Simulation summary

crystal	symmetry	system	theory	result
tetragonal Au$_{5}$Cu$_{3}$(110)	P4/mmm	10.0 Å thick layer	r2SCAN+SOC	electronic DOS in a window of about ±0.2 eV centered on the Fermi energy 0.276 states/eV per atom
rhombohedral Rb$_{3}$BiF$_{6}$	R3	Va$_{\mathrm{Rb}}^{0}$ defect (site 1 of 3), calculated in a cell of 30 atoms	DFT (r2SCAN)	net spin magnetisation per cell 1 Bohr magnetons; largest atomic spin magnetic moment 0.182 Bohr magnetons